Calculated properties

With r2SCAN molecular dynamics, we obtain for the recoil ejection of HfF from the surface of hydroxylated monoclinic HfO2(001), with 7.6 bridging OH per nm², then modified (added HF: 0.9 per nm²) (kick along the outward normal to the group HfF as a whole, which has 6 Hf-O bonds to the surface and whose Hf lies 1.90 Å below the highest atom, 1.06 nm² cell at 0 K, one trajectory after a recoil of 18.02 eV) (remark: may be off, as the trajectory didn't conserve energy well) an angle of departure from the surface normal as the recoiling HfFO(OH)2 comes clear of 19 deg, a parallel kinetic energy E∥ of HfFO(OH)2 on clearing the surface of 0.37 eV, a kinetic energy of the HfFO(OH)2 group about its centre of mass as it comes free of 0.80 eV, a substrate kinetic energy as HfFO(OH)2 escapes from the surface of 2.54 eV and a greatest atomic displacement in the substrate at the instant the recoiling HfFO(OH)2 escapes of 2.49 Å.
Calculations on the recoil ejection of Br from the surface of initially bare Si(100), with buckled dimers (p(2×2)), then modified (added Br: 10.2 per nm²) (kick along the outward normal to the Br atom, which has 1 Br-Si bond to the surface and is outermost, 1.18 nm² cell at 0 K, one trajectory after a recoil of 3.014 eV) with r2SCAN molecular dynamics yield an angle of departure from the surface normal as the recoiling Br3Si comes clear of 34 deg, a parallel kinetic energy E∥ of Br3Si on clearing the surface of 0.07 eV, a kinetic energy of the Br3Si group about its centre of mass as it comes free of 0.29 eV, a substrate kinetic energy as Br3Si escapes from the surface of 0.11 eV and a greatest atomic displacement in the substrate at the instant the recoiling Br3Si escapes of 0.47 Å.
With r2SCAN molecular dynamics, we obtain for the recoil ejection of Si(OH)2 from the surface of amorphous SiO2 bearing 2.1 trimethylsiloxy (OSiMe3) groups and 2.1 OH groups per nm² (kick along the outward normal to the group Si(OH)2 as a whole, which has 2 Si-O bonds to the surface and whose Si lies 4.83 Å below the highest atom, 1.45 nm² cell at 0 K, one trajectory after a recoil of 17.43 eV) (remark: may be off, as the trajectory didn't conserve energy well; a learned potential made the glass) an angle of departure from the surface normal as the recoiling SiO(OH)2 comes clear of 53 deg, a parallel kinetic energy E∥ of SiO(OH)2 on clearing the surface of 1.02 eV, a kinetic energy of the SiO(OH)2 group about its centre of mass as it comes free of 1.21 eV, a substrate kinetic energy as SiO(OH)2 escapes from the surface of 3.46 eV and a greatest atomic displacement in the substrate at the instant the recoiling SiO(OH)2 escapes of 3.76 Å.
With r2SCAN molecular dynamics, we obtain for the recoil ejection of Al(NH2) from the surface of AlN(0001) with three of every four top Al atoms bonded to NH2 and the fourth to NH3 (kick along the outward normal to the group Al(NH2) as a whole, which has 3 Al-N bonds to the surface and whose Al lies 2.42 Å below the highest atom, 1.00 nm² cell at 0 K, one trajectory after a recoil of 13.92 eV) (remark: may be off, as the trajectory didn't conserve energy well) an angle of departure from the surface normal as the recoiling Al(NH2)2 comes clear of 40 deg, a parallel kinetic energy E∥ of Al(NH2)2 on clearing the surface of 0.25 eV, a kinetic energy of the Al(NH2)2 group about its centre of mass as it comes free of 0.35 eV, a substrate kinetic energy as Al(NH2)2 escapes from the surface of 2.43 eV and a greatest atomic displacement in the substrate at the instant the recoiling Al(NH2)2 escapes of 0.99 Å.
Calculations on the recoil ejection of MoO from the surface of Mo(110), with half a layer of O in threefold hollows (2×1), then modified (added F: 7.2 per nm²) (kick along the outward normal to the group MoO as a whole with ligands that it shared with its neighbours, which has 10 Mo-Mo, 1 Mo-F, 1 Mo-O and 2 O-Mo bonds to the surface and whose Mo lies 1.42 Å below the highest atom, 1.12 nm² cell at 0 K, one trajectory after a recoil of 15.35 eV) with r2SCAN molecular dynamics yield an angle of departure from the surface normal as the recoiling MoF comes clear of 15 deg, a parallel kinetic energy E∥ of MoF on clearing the surface of 0.13 eV, a kinetic energy of the MoF group about its centre of mass as it comes free of 0.30 eV, a substrate kinetic energy as MoF escapes from the surface of 1.23 eV and a greatest atomic displacement in the substrate at the instant the recoiling MoF escapes of 1.24 Å.